First-principles data

transition-state theory on HSE06-D3(BJ)//r²SCAN+rVV10 predicts that the reaction Si-H* + Ru(tmm)(CO)3 → Si-Ru(CO)3(tmm·H)* (Ru(tmm)(CO)3 = tricarbonyl(trimethylenemethane)ruthenium) on Si(100)-(2×1) surface with one OH and one H per dimer and all OH groups aligned on one side of the row (1.18 nm² supercell, gas pressure 10 Pa) (remark: r2SCAN+rVV10 missed its lab check on sticking probabilities; from a constrained structure, not a true saddle; the product can fall back, so it assumes a further step that takes 1 s; with estimated vibrations) has a log10 of the net rate per site in s⁻¹ at 150 °C, for this reaction in the absence of competing ones of -13.8, a log10 of the net rate per site in s⁻¹ at 250 °C, for this reaction in the absence of competing ones of -11.4, a log10 of the net rate per site in s⁻¹ at 350 °C, for this reaction in the absence of competing ones of -9.8 and a log10 of the net rate per site in s⁻¹ at 450 °C, for this reaction in the absence of competing ones of -9.6.
transition-state theory on ωB97M-V//r²SCAN+rVV10 gives the reaction F* + MoOCl4 → Cl* + MoOFCl3 on a-SiO2 with 4.1 F/nm² (1.45 nm² supercell, gas pressure 10 Pa) (remark: r2SCAN+rVV10 missed its lab check on sticking probabilities; a higher saddle may lie on the way; one patch of a glass that a learned potential made; the slab has a lower form) a log10 of the net rate per site in s⁻¹ at 150 °C, for this reaction in the absence of competing ones of -8.5, a log10 of the net rate per site in s⁻¹ at 250 °C, for this reaction in the absence of competing ones of -7.1, a log10 of the net rate per site in s⁻¹ at 350 °C, for this reaction in the absence of competing ones of -6.1 and a log10 of the net rate per site in s⁻¹ at 450 °C, for this reaction in the absence of competing ones of -5.4.